compound, space group, system, method, remark, result
ZrPtAl, P-62m, r2SCAN structure, LAK, -, "product ρλ of resistivity and mean free path (constant mean free path, along a) 30.3 ×10⁻¹⁶ Ω m²; product ρλ of resistivity and mean free path (constant mean free path, along c) 9.23 ×10⁻¹⁶ Ω m²; product ρλ of resistivity and mean free path (constant mean free path, from the conductivity's mean over directions) 17.2 ×10⁻¹⁶ Ω m²"
L12 Ni3Ge, Pm-3m, r2SCAN structure, r²SCAN+SOC, -, product ρλ of resistivity and mean free path (constant mean free path) 25.9 ×10⁻¹⁶ Ω m²
LuPtAs, P63/mmc, r2SCAN structure, LAK, -, "product ρλ of resistivity and mean free path (constant mean free path, along a) 44.5 ×10⁻¹⁶ Ω m²; product ρλ of resistivity and mean free path (constant mean free path, along c) 16.9 ×10⁻¹⁶ Ω m²; product ρλ of resistivity and mean free path (constant mean free path, from the conductivity's mean over directions) 28.8 ×10⁻¹⁶ Ω m²"
MnP-type PdSi, Pnma, "r2SCAN structure, axes b < a < c", LAK, -, "product ρλ of resistivity and mean free path (constant mean free path, along a) 10.8 ×10⁻¹⁶ Ω m²; product ρλ of resistivity and mean free path (constant mean free path, along b) 15.3 ×10⁻¹⁶ Ω m²; product ρλ of resistivity and mean free path (constant mean free path, along c) 16.3 ×10⁻¹⁶ Ω m²; product ρλ of resistivity and mean free path (constant mean free path, from the conductivity's mean over directions) 13.7 ×10⁻¹⁶ Ω m²"
HfRhSn, P-62c, r2SCAN structure, HSE, -, "product ρλ of resistivity and mean free path (constant mean free path, along a) 85.6 ×10⁻¹⁶ Ω m²; product ρλ of resistivity and mean free path (constant mean free path, along c) 17.9 ×10⁻¹⁶ Ω m²; product ρλ of resistivity and mean free path (constant mean free path, from the conductivity's mean over directions) 37.8 ×10⁻¹⁶ Ω m²"
IrCuAl2, Cmme, "r2SCAN structure, axes a < c < b", GGA-PBEsol, -, "product ρλ of resistivity and mean free path (constant mean free path, along a) 51.5 ×10⁻¹⁶ Ω m²; product ρλ of resistivity and mean free path (constant mean free path, along b) 64.1 ×10⁻¹⁶ Ω m²; product ρλ of resistivity and mean free path (constant mean free path, along c) 116 ×10⁻¹⁶ Ω m²; product ρλ of resistivity and mean free path (constant mean free path, from the conductivity's mean over directions) 68.8 ×10⁻¹⁶ Ω m²"
Zr5Ir3, P63/mcm, r2SCAN structure, LAK, -, "product ρλ of resistivity and mean free path (constant mean free path, along a) 27.4 ×10⁻¹⁶ Ω m²; product ρλ of resistivity and mean free path (constant mean free path, along c) 11.7 ×10⁻¹⁶ Ω m²; product ρλ of resistivity and mean free path (constant mean free path, from the conductivity's mean over directions) 19.0 ×10⁻¹⁶ Ω m²"
C15 CuBe2, -, -, LAK, not checked against measurements, product ρλ of resistivity and mean free path (constant mean free path) 13.4 ×10⁻¹⁶ Ω m²
PdTl2, I4/mcm, r2SCAN structure, GGA-PBEsol, -, "product ρλ of resistivity and mean free path (constant mean free path, along a) 14.0 ×10⁻¹⁶ Ω m²; product ρλ of resistivity and mean free path (constant mean free path, along c) 18.6 ×10⁻¹⁶ Ω m²; product ρλ of resistivity and mean free path (constant mean free path, from the conductivity's mean over directions) 15.2 ×10⁻¹⁶ Ω m²"
LiSn, P2/m, "r2SCAN structure, axes b < a < c", GGA-PBEsol, -, "product ρλ of resistivity and mean free path (constant mean free path, from the conductivity's mean over directions) 12.8 ×10⁻¹⁶ Ω m²"
BaCu6As2, P4/mmm, r2SCAN structure, HSE, -, "product ρλ of resistivity and mean free path (constant mean free path, along a) 19.9 ×10⁻¹⁶ Ω m²; product ρλ of resistivity and mean free path (constant mean free path, along c) 25.9 ×10⁻¹⁶ Ω m²; product ρλ of resistivity and mean free path (constant mean free path, from the conductivity's mean over directions) 21.6 ×10⁻¹⁶ Ω m²"
YZnSn2, P4/nmm, r2SCAN structure, HSE, -, "product ρλ of resistivity and mean free path (constant mean free path, along a) 13.0 ×10⁻¹⁶ Ω m²; product ρλ of resistivity and mean free path (constant mean free path, along c) 24.0 ×10⁻¹⁶ Ω m²; product ρλ of resistivity and mean free path (constant mean free path, from the conductivity's mean over directions) 15.4 ×10⁻¹⁶ Ω m²"